First-principles data

SrBr$_2$O$_6$ [P2$_1$, #4] by G0W0@r2SCAN (with r2SCAN's spin-orbit coupling added) => calculated lowest direct G₀W₀ quasiparticle gap including SOC 7.00 eV, calculated E$_g$,dir − E$_g$ (G0W0+SOC) 0.00 eV
AlMgSiP$_3$ [C222$_1$, #20], temperature: 300 by Boltzmann equation in r2SCAN => orientationally averaged κ$_{lat}$ at room temperature from r2SCAN 33.4 W/m·K, lowest principal lattice thermal conductivity at room temperature from the phonon Boltzmann equation with r2SCAN force constants 28.62 W/m·K, ratio of maximum to minimum directional lattice thermal conductivity at room temperature from the Boltzmann transport equation with the r2SCAN functional 1.32, average frequency-normalised phonon linewidth at room temperature (Boltzmann transport, r2SCAN) 0.44 %, relative coherence contribution to the lattice thermal conductivity at room temperature (BTE, r2SCAN) 0.65 %
BaOs2P2 [I4/mmm] by r²SCAN => heat of formation -0.81 eV per atom
MgNi3O6 [C2/m] by r²SCAN => volume per atom 10.1 Å³ per atom
BiThSb [Pnma, #62] by r2SCAN+rVV10 => bulk modulus B 75 GPa
Pb$_3$O$_4$ [Pbam, #55] by r²SCAN => crystal density 9.55 g/cc, decomposition energy ΔE$_d$ (compound minus competing phases) 35 meV atom⁻¹, cohesion energy 3.96 eV per atom [measured: Pb3O4 (tetragonal, P42/mbc): density 8.92 g/cm³ (298 K), cohesive energy 3.3927 eV per atom (0 K)]
Al$_4$Cr$_2$SiB$_2$ [Cmmm, #65] by r²SCAN => G-modulus 56 GPa, Young's modulus E 147 GPa
InPt$_3$Y$_3$Sb$_2$ [Imm2, #44], (021) face by r²SCAN => surface formation energy 1.27 J m⁻²
SrY3Te4 [R-3m] by r2SCAN+rVV10 => volume per atom 30.7 Å³ per atom
epsilon-Ag3Sn [Pmmn] by anisotropic Eliashberg theory in r2SCAN => Tc within anisotropic Migdal-Eliashberg theory at the r2SCAN level 0.0 K [measured: superconducting temperature 1.36 K]
SnInAu$_2$Pt$_2$Th$_2$ [P-3m1, #164] by GGA-PBEsol => heat of formation -0.80 eV per atom
W$_3$Te$_4$Se$_2$ [C2/c, #15], temperature: 300 by Boltzmann equation in r2SCAN+rVV10 (remark: relaxed again to a c axis 8% shorter than its try's) => direction-averaged lattice contribution to the thermal conductivity at room temperature from Boltzmann transport theory at the r2SCAN level 18.45 W/m·K, lowest principal lattice thermal conductivity at room temperature from the phonon Boltzmann equation with r2SCAN force constants 2.02 W/m·K, ratio of maximum to minimum directional lattice thermal conductivity at room temperature from the Boltzmann transport equation with the r2SCAN functional 13.20, average frequency-normalised phonon linewidth at room temperature (Boltzmann transport, r2SCAN) 0.30 %, relative coherence contribution to the lattice thermal conductivity at room temperature (BTE, r2SCAN) 1.00 %
BiSbAs$_2$ [P3m1, #156] by r2SCAN+rVV10 => volume per atom 29.0 Å³ per atom
beta-CrO$_2$H [Pmn2$_1$, #31] by r2SCAN+U => heat of formation -1.92 eV per atom [measured: Cr2O3(H2O) (phase not stated): formation enthalpy -358 kcal/mol (298 K)]
NbTiCdAgO$_6$ [R3, #146] by HSE06 => volume per atom 11.8 Å³ per atom
BiCu$_3$La$_3$Sb$_3$ [C2, #5] by Boltzmann equation in r2SCAN => relative coherence contribution to the lattice thermal conductivity at room temperature (BTE, r2SCAN) 8.49 %, ratio of maximum to minimum directional lattice thermal conductivity at room temperature from the Boltzmann transport equation with the r2SCAN functional 1.07, lowest principal lattice thermal conductivity at room temperature from the phonon Boltzmann equation with r2SCAN force constants 2.10 W/m·K, average frequency-normalised phonon linewidth at room temperature (Boltzmann transport, r2SCAN) 1.08 %, direction-averaged lattice contribution to the thermal conductivity at room temperature from Boltzmann transport theory at the r2SCAN level 2.18 W/m·K